Calculations on tetragonal Sc3ZnGa2 (P4/mmm, #123) with r2SCAN meta-GGA yield a density of 5.069 g/cm³, a mean distance to the nearest neighbour of 2.880 Å, a lattice constant a of 3.317 Å, a lattice constant c of 10.12 Å and a mean distance from the Zn site to its 8 nearest neighbours of 2.868 Å.
With HSE06 hybrid DFT, we obtain for orthorhombic SrMgZn2HF7 (Amm2, #38) a density of 4.012 g/cm³, a mean distance to the nearest neighbour of 2.029 Å, a lattice constant a of 6.555 Å, a lattice constant b of 6.817 Å, a lattice constant c of 6.977 Å and a mean distance from F to its 2 nearest neighbours of 2.052 Å.
Calculations on rhombohedral Sn5Pb2Si3 (R3m, #160) with GGA-PBEsol yield a density of 6.002 g/cm³, a mean distance to the nearest neighbour of 2.667 Å, a lattice constant a of 4.085 Å, a lattice constant c of 62.72 Å and a mean distance from the Pb site to its 4 nearest neighbours of 3.311 Å.
With GGA-PBEsol, we obtain for cubic Ru2Si (Fm-3m, #225) a density of 8.858 g/cm³, a mean distance to the nearest neighbour of 2.411 Å, a lattice constant a of 5.568 Å and a mean distance from the Ru site to its 10 nearest neighbours of 2.635 Å. In the lab, Ru2Si (orthorhombic, Pnma) shows a density of 9.75 g/cm³.
Calculations on orthorhombic Li2CdSiS2Te2 (Fmm2, #42) with r2SCAN meta-GGA yield a density of 3.897 g/cm³, a mean distance to the nearest neighbour of 2.379 Å, a lattice constant a of 8.112 Å, a lattice constant b of 8.573 Å, a lattice constant c of 11.61 Å and a mean distance from S to its 4 nearest neighbours of 2.431 Å.
With r2SCAN meta-GGA, we obtain for orthorhombic Mn3CoB2 (Fmm2, #42) a density of 7.368 g/cm³, a mean distance to the nearest neighbour of 2.157 Å, a lattice constant a of 4.249 Å, a lattice constant b of 7.185 Å, a lattice constant c of 7.246 Å and a mean distance from Mn to its 15 nearest neighbours of 2.510 Å.
Calculations on hexagonal Sn3Cu2In (P-6m2, #187) with r2SCAN meta-GGA yield a density of 7.629 g/cm³, a mean distance to the nearest neighbour of 2.827 Å, a lattice constant a of 3.352 Å, a lattice constant c of 13.38 Å and a mean distance from the Sn site to its 12 nearest neighbours of 3.281 Å.
With r2SCAN meta-GGA, we obtain for tetragonal CuCd2GaO4 (I-42m, #121) a density of 6.322 g/cm³, a mean distance to the nearest neighbour of 1.974 Å, a lattice constant a of 4.848 Å, a lattice constant c of 9.435 Å and a mean distance from the Cu site to its 4 nearest neighbours of 2.106 Å.